DFT results

gaseous Ir(SiH3)(CO)4⁻ (doublet, anion of: tetracarbonyl(silyl)iridium) was studied in ωB97X-D3(BJ), where its Ir-Si distance equals 2.399 Å, its shortest Ir-C distance (center to ligand) equals 1.909 Å, its longest Ir-C distance (center to ligand) equals 2.199 Å, its smallest C-Ir-C angle equals 90 degrees, its largest C-Ir-C angle equals 121 degrees and its smallest C-Ir-Si angle equals 88 degrees.
Within ωB97X-D3(BJ), the gas-phase silylation IrCp(CO)2 + SiH4 → Ir(SiH3)(CO)2 + CpH is found to have a Ir-Si distance (new bond in the first product) of 2.30 Å, a Ir-Si Mayer bond order (new bond in the first product) of 1.12, a Hirshfeld charge on the Ir in the first product of -0.03 e, a H-C distance (new bond in the second product) of 1.11 Å and a H-C Mayer bond order (new bond in the second product) of 0.92.
the gas-phase silylation Ir(acac)(cod) + SiH4 → Ir(SiH3)(cod) + Hacac (Hacac: acetylacetone (enol), acac: acetylacetonate, cod: 1,5-cyclooctadiene) was studied in ωB97X-D3(BJ), where its Ir-Si distance (new bond in the first product) equals 2.38 Å, its Ir-Si Mayer bond order (new bond in the first product) equals 0.93, its Hirshfeld charge on the Ir in the first product equals 0.15 e, its H-O distance (new bond in the second product) equals 1.01 Å and its H-O Mayer bond order (new bond in the second product) equals 0.86.